Calculated properties

r2SCAN+D3(BJ) run on (10-10)-oriented trigonal AlPd3Sc2 surface in P-3m1, thickness t = 11.7 Å finished: near-Fermi-level density of states (DOS, window half-width ≈ 0.2 eV) = 0.602 states/eV per atom
DFT-HSE06 run on (100)-oriented tetragonal CuIr2Ta surface in I4/mmm, thickness t = 7.9 Å (remark: doubtful) finished: near-Fermi-level density of states (DOS, window half-width ≈ 0.2 eV) = 0.476 states/eV per atom
DFT-r2SCAN run on (110)-oriented MnP-type SnPd surface, thickness t = 6.6 Å finished: near-Fermi-level density of states (DOS, window half-width ≈ 0.2 eV) = 0.494 states/eV per atom
DFT-r2SCAN run on NbMo2 in I4/mmm finished: near-Fermi-level density of states (DOS, window half-width ≈ 0.2 eV) = 0.442 states/eV per atom, average Fermi velocity = 8.012 10⁵ m/s
DFT-r2SCAN run on (100)-oriented monoclinic InIr surface in C2/m, thickness t = 6.5 Å (remark: doubtful: the cells may differ in a second way, such as a distortion that only some of them made, so their differences needn't come from the stated change) finished: near-Fermi-level density of states (DOS, window half-width ≈ 0.2 eV) = 0.572 states/eV per atom
DFT-PBEsol run on Al4Ga2Ba, (110) film, slab thickness of about 9 Å, indexed in the ordered cell, Ga atoms nearest the surface replaced with Si (remark: doubtful) finished: near-Fermi-level density of states (DOS, window half-width ≈ 0.2 eV) = 0.274 states/eV per atom
DFT-r2SCAN run on (001)-oriented orthorhombic TiW2HfO8 surface in Immm, thickness t = 6.9 Å finished: near-Fermi-level density of states (DOS, window half-width ≈ 0.2 eV) = 0.294 states/eV per atom
WC run on (001)-oriented TiSi2-type TiGe2 surface, thickness t = 4.4 Å finished: near-Fermi-level density of states (DOS, window half-width ≈ 0.2 eV) = 0.730 states/eV per atom
DFT-HSE06 run on Sc2InN in P63/mmc, (10-10) surface, 14.0 Å film finished: near-Fermi-level density of states (DOS, window half-width ≈ 0.2 eV) = 0.470 states/eV per atom
r2SCAN+D3(BJ) run on monoclinic VZrS2Se2 in P2/m, sheet, 2-layer-thick film finished: near-Fermi-level density of states (DOS, window half-width ≈ 0.2 eV) = 0.298 states/eV per atom, spin polarisation of the electronic states near the Fermi level = 76.48 %, largest on-site spin moment = 1.326 Bohr magnetons
DFT (LDA) run on Pt2Fe2V, (001) film, ~8 Å slab cut parallel to the {110} planes of the tetragonal parent structure (remark: doubtful) finished: near-Fermi-level density of states (DOS, window half-width ≈ 0.2 eV) = 1.193 states/eV per atom, spin polarisation of the electronic states near the Fermi level = -28.48 %, largest on-site spin moment = 2.555 Bohr magnetons
rev-vdW-DF2 run on Ta4Ru in I4/m, (110) surface, 5.1 Å film finished: near-Fermi-level density of states (DOS, window half-width ≈ 0.2 eV) = 1.669 states/eV per atom
DFT-r2SCAN run on WCr3Al2C2 in P3m1, (11-20) surface, 7.2 Å film (remark: doubtful) finished: near-Fermi-level density of states (DOS, window half-width ≈ 0.2 eV) = 0.464 states/eV per atom, spin polarisation of the electronic states near the Fermi level = 42.74 %, largest on-site spin moment = 2.769 Bohr magnetons
DFT-HSE06 run on (010)-oriented monoclinic Cu2NiRh surface in C2/m, thickness t = 7.7 Å finished: near-Fermi-level density of states (DOS, window half-width ≈ 0.2 eV) = 0.225 states/eV per atom, spin polarisation of the electronic states near the Fermi level = -9.61 %, largest on-site spin moment = 1.344 Bohr magnetons
DFT-PBEsol run on Pd2Ta, (001) film, thickness of about 12 Å, with substitution of the outermost Pd by Ni finished: near-Fermi-level density of states (DOS, window half-width ≈ 0.2 eV) = 0.780 states/eV per atom
DFT-HSE06 run on (001)-oriented tetragonal GaCo8 surface in I4/mmm, thickness t = 5.2 Å (remark: doubtful: the cells may be in different spin or electronic states, so their differences needn't come from the stated change) finished: near-Fermi-level density of states (DOS, window half-width ≈ 0.2 eV) = 0.125 states/eV per atom, spin polarisation of the electronic states near the Fermi level = 81.74 %, largest on-site spin moment = 2.186 Bohr magnetons